Computed values

α-Al2O3, Pt(Al), M_tot = 0 μ_B at q = +1, M_tot = 1 μ_B at q = 0 by r²SCAN (remark: the carrier changes its orbital on the way; from an extrapolated curve; such barriers missed their lab check, and real ones can be far lower) → classical capture barrier from the configuration-coordinate curves (electron capture at charge +1) 0.87 eV
Al(C2H5)3* → Al(C2H5)2* + C2H5* on F-precovered, Al-terminated RuAl(100) (11.2 F/nm²), surface cell area 1.07 nm² by harmonic transition-state theory on RPBE//rev-vdW-DF2 (remark: the layer rearranges into a higher form than its reference, and a lower one may exist; it may split as it lands; may be too fast, as any rise to the separated fragments isn't counted) → log10 of the forward rate constant in s⁻¹ (200 °C) 12.5, log10 of the forward rate constant in s⁻¹ (300 °C) 12.6, log10 of the forward rate constant in s⁻¹ (400 °C) 12.6
the second intermediate in the aqueous cleavage of the Si-O bond of Si(OH)3-OSi(OH)2F (a cluster model of SiO2) by water, 3 further explicit waters, in pure water, associative path; at this point: adduct by B3LYP-D4/C-PCM → Si-O distance (bond to the leaving group) 1.762 Å
diamond-cubic Ge in Fd-3m, S on Ge's site next to interstitial O, at the measured lattice, charge +1, spin 1/2, about C1 symmetry, nucleus: Ge with 4 Ge at 2.44 to 2.45 Å, 3.94 Å from the atom with the most spin by DD-PBE0 on HSE06 geometries (remark: the isotropic part lacks core polarization) → isotropic ⁷³Ge hyperfine coupling a -20.2 MHz, axial ⁷³Ge hyperfine coupling b (A∥ = a + 2b) -1.13 MHz
hexagonal Ti in P63/mmc by r²SCAN (remark: not checked against measurements) → bulk ballistic conductance per area at 300 K (along [0001]) 0.686 ×10¹⁵ S/m²
cubic MgO in Fm-3m, Ga(Mg)–H(i) center, charge -1, spin 1/2, about C3v symmetry, nucleus: Mg with 1 H at 1.84 Å and 6 O at 2.11 to 2.25 Å, 2.88 Å from the atom with the most spin, mean of 3 alike by r²SCAN on HSE06 geometries (remark: this charge is never the stable one) → quadrupole coupling eQVzz/h of ²⁵Mg -3.61 MHz, net spin on the atom (in its Voronoi cell) 0.004 electrons
initially unpassivated cobalt (0001) surface with chlorine adsorbed to an areal density of 4.8 atoms/nm², removal of one surface atom as CoCl3(g), 0.63 nm² surface cell by RPBE//r²SCAN+rVV10 (remark: not checked against measurements; an upper bound) → removal energy (at the easiest site found, with any ligands taken from the surface) 4.76 eV
wurtzite GaN, As(N)–Mn(Ga) center, charge +2, spin 1, about C3v symmetry, nucleus: Mn with 3 N at 1.80 to 1.81 Å and 1 As at 2.23 Å, part of the defect and with the most spin by DD-PBE0 on HSE06 geometries (remark: transition-metal guests' couplings missed their lab check; the orbital term is left out, and may be large) → isotropic ⁵⁵Mn hyperfine coupling a -56.4 MHz, axial ⁵⁵Mn hyperfine coupling b (A∥ = a + 2b) 44.7 MHz